DFT results

At the r²SCAN level, cubic Hf4N in No. 221 shows a B0 of 156 GPa. At the HSE06 level, trigonal ZrSn2O6 in No. 162 shows a B0 of 207 GPa. At the r²SCAN level, monoclinic VAs4 in No. 15 shows a B0 of 92 GPa. According to PET-OMat-S (machine-learned potential), ScHfZnIn in P4mm has a B0 of 84 GPa. At the PBEsol level, orthorhombic TaPdGeSi in No. 31 shows a B0 of 163 GPa. At the PBEsol level, hexagonal Ca2InCuP2 in No. 187 shows a B0 of 57 GPa. At the PBEsol level, monoclinic Ag2Al2STe3 in No. 5 shows a B0 of 54 GPa. According to PET-OMAD-S (machine-learned potential), rhombohedral Mo4Sn3PbO16 in No. 146 has a B0 of 22 GPa. According to SevenNet-l3i5 (machine-learned potential), hexagonal YCu2Zn3 in No. 191 has a B0 of 91 GPa. According to PBEsol, tetragonal AgRuAu2 in No. 119 has a B0 of 176 GPa. At the Stillinger-Weber (force field) level, trigonal CdHg2Zn3Te6 in No. 156 shows a B0 of 48 GPa. According to MACE-MPA-0 (machine-learned potential), rhombohedral CdB2SiO6 in No. 148 has a B0 of 160 GPa.